Simulation summary

crystal & space group & functional & result & experimental value \\
\hline
HfReP & No. 189 & r2SCAN & volumetric mass density 14.40 g/cm3; energy above the lowest-energy combination of other phases 49 meV/atom; cohesion energy 6.67 eV per atom; density of states at the Fermi level 0.49 per eV per atom & - \\
alumina (Al$_{2}$O$_{3}$) & No. 12 & r2SCAN+U & volumetric mass density 3.68 g/cm3 & Al2O3 (α, R-3c): density 3.95 g/cm³ (298 K) \\